DFT results

a mean-field microkinetic model on rev-vdW-DF2 (worse than guessing on published processes) gives Rh thermal ALD on Rh(111) with CpRh(cod) as precursor and (CH3)3CNH2 as co-reactant (doses: 10 Pa for 2 s then 100 Pa for 10 s, with 5 s purges, cod: 1,5-cyclooctadiene) (remark: this model missed its lab check; the model has no sink for the precursor's carbon, so any that stays limits growth; no growth of Rh, with solid C favoured; that may be false, as this functional puts deposition too far uphill) a net growth per cycle of rhodium at a deposition temperature of 100 °C of 0.00 atoms/nm², a net growth per cycle of rhodium at a deposition temperature of 200 °C of 0.00 atoms/nm², a net growth per cycle of rhodium at a deposition temperature of 300 °C of 0.00 atoms/nm² and a net growth per cycle of rhodium at a deposition temperature of 400 °C of 0.00 atoms/nm².

a mean-field microkinetic model on rev-vdW-DF2 (worse than guessing on published processes) gives thermal ALD of RhSi on Si-terminated MnP-type RhSi(011) (axes b < a < c) from Rh(acac)(CO)2, then SiH2Cl2 (doses: 10 Pa for 2 s then 100 Pa for 10 s, with 5 s purges, acac: acetylacetonate) (remark: this model missed its lab check; growth from the precursor alone may be false; the precursor already loosens a ligand as it lands; the model has no sink for the precursor's carbon, so any that stays limits growth; some by-products' volatility is assumed; self-limited growth) a net growth per cycle of rhodium at a deposition temperature of 400 °C of 7.6 atoms/nm² and a net growth per cycle of silicon at a deposition temperature of 400 °C of 7.7 atoms/nm².